Simulation summary

According to r²SCAN+rVV10, Tl2GeO3 [Cmc2_1, No. 36] has an rms displacement of O along the a axis at 298 K of 0.141 angstrom, an rms vibrational amplitude of O in the b direction at 298 K of 0.141 angstrom and a root mean square atomic displacement (O, ∥ c, 298 K) of 0.119 angstrom.
According to HSE06 with spin–orbit coupling, BaCaGe [Pnma] has a thermoelectric power of the undoped crystal at 600 K with density-of-states scattering of -566 μV/K and a thermoelectric power of the undoped crystal at 900 K with density-of-states scattering of -376 μV/K.
According to r²SCAN with spin–orbit coupling, conduction electrons in barium hexafluorotitanate (BaTiF6) [R-3m, No. 166] (remark: The electrons are so heavy that they may hop rather than move in bands, which the calculation assumes) has a max. power factor/τ (T = 300 K) of 7.7 ×10¹⁰ W/(m K² s), a max. power factor/τ (T = 600 K) of 4.9 ×10¹⁰ W/(m K² s) and a max. power factor/τ (T = 900 K) of 3.3 ×10¹⁰ W/(m K² s).
At the DFT-r2SCAN level, CaTi2O5 [Cmcm] shows an εs of 9.